crystal; symmetry; system; method; result
TiAl2; -; (010) film, about 12 Å thick; GGA-PBE; electronic density of states near the Fermi level (within about 0.2 eV) 0.485 states/eV per atom
B27 TiSi (010) surface; -; 3.6 Å film; RPBE; electronic density of states near the Fermi level (within about 0.2 eV) 0.807 states/eV per atom
ordered PtSe0.5Te1.5; Cm; -; GGA-PBE; electronic density of states near the Fermi level (within about 0.2 eV) 0.379 states/eV per atom
CoCu (100) surface; C2/m; 8.2 Å film; GGA-PBE; "electronic density of states near the Fermi level (within about 0.2 eV) 0.880 states/eV per atom; spin polarization around the Fermi energy -61.49 %; highest spin moment of any atom 1.721 Bohr magnetons"